| compound | system | theory | remark | thermochemical threshold energy at 0 K [eV] |
|---|---|---|---|---|
| gas-phase dissociative ionization e⁻ + SeCl(NMe2) → SeCl + NMe2⁺ (rearranged) + 2 e⁻ | - | ωB97M-V//ωB97X-D3(BJ) | not checked against measurements | 8.04 |
| gas-phase dissociative ionization e⁻ + Pt(OH)(hfac) → Pt(hfac) + OH⁺ + 2 e⁻ | hfac: hexafluoroacetylacetonato | B2GP-PLYP-D3(BJ)//ωB97X-D3(BJ) | not checked against measurements | 16.38 |
| gas-phase dissociative electron attachment e⁻ + LaCl3(PMe3) → LaCl3⁻ + PMe3 | - | PBE0-D3(BJ)//ωB97X-D3(BJ) | not checked against measurements | -0.12 |
| gas-phase ion-pair formation e⁻ + BCl3(NMe3) → BCl3⁻ + NMe3⁺ + e⁻ | - | CCSD(T)//ωB97X-D3(BJ) | not checked against measurements | 8.74 |
| the gas-phase dissociative ionization e⁻ + Cu(nacnac)(C2H4) → Cu(C2H4)⁺ + nacnac + 2 e⁻ | nacnac: N,N'-dimethyl-2,4-pentanediiminato | B2GP-PLYP-D3(BJ)//ωB97X-D3(BJ) | not checked against measurements; spin-contaminated | 10.98 |
| the gas-phase dissociative electron attachment e⁻ + HfCl3(OEt) → HfCl2(OEt) + Cl⁻ | - | CCSD(T)//ωB97X-D3(BJ) | not checked against measurements | 1.75 |
| Rh(CO)(NH3) + e⁻ → Rh(NH3)⁻ (loosely bound pieces) + CO, gas phase | - | B2GP-PLYP-D3(BJ)//ωB97X-D3(BJ) | not checked against measurements | 2.58 |
| gas-phase dissociative ionization e⁻ + LaH(tBu)2 → La(tBu)2 + H⁺ + 2 e⁻ | - | r²SCAN-D4//ωB97X-D3(BJ) | not checked against measurements | 16.38 |
| electron-induced ion-pair dissociation of gaseous Ti(GeH3)Cl3 into GeH3⁺ and TiCl3⁻ | - | CCSD(T)//ωB97X-D3(BJ) | not checked against measurements; a large triples correction | 7.80 |
| gas-phase EI fragmentation SbH2(NiPr2) + e⁻ → [SbH(NiPr2)]⁺ + H + 2e⁻ | - | B2GP-PLYP-D3(BJ)//ωB97X-D3(BJ) | not checked against measurements | 8.83 |
| gas-phase ion-pair formation e⁻ + InBr3(NHMe2) → InBr3⁻ + HNMe2⁺ + e⁻ | - | CCSD(T)//ωB97X-D3(BJ) | not checked against measurements | 7.36 |
| the gas-phase dissociative electron attachment e⁻ + YPhCl2 → YCl2 + Ph⁻ | - | ωB97M-V//ωB97X-D3(BJ) | not checked against measurements | 2.38 |
| gas-phase ion-pair formation e⁻ + Mo(NtBu)2(NMe2) → Mo(NtBu)2⁻ + NMe2⁺ (rearranged) + e⁻ | - | PBE0-D3(BJ)//ωB97X-D3(BJ) | not checked against measurements | 8.12 |
| the gas-phase dissociative ionization e⁻ + SnCl2(OEt) → SnCl(OEt)⁺ + Cl + 2 e⁻ | - | CCSD(T)//ωB97X-D3(BJ) | not checked against measurements | 11.10 |
| gas-phase dissociative electron attachment e⁻ + GeMe3(NiPr2) → GeMe3 + NiPr2⁻ | - | B2GP-PLYP-D3(BJ)//ωB97X-D3(BJ) | not checked against measurements | 2.44 |
| gas-phase dissociative ionization e⁻ + Co(CO)(NO)(PMe3) → Co(NO)(PMe3)⁺ + CO + 2 e⁻ | - | PBE0-D3(BJ)//ωB97X-D3(BJ) | not checked against measurements; a ground state's spin is unsure | 7.46 |